Crystal, Symmetry, Functional, Remark, Energy of mixing from BaZn2Al5 and BaZn2Ga5 in the Immm structure [meV/atom]
Ga3Al2Zn2Ba, Cm, WC, doubtful: it includes the strain energy of another functional's geometry, -3.987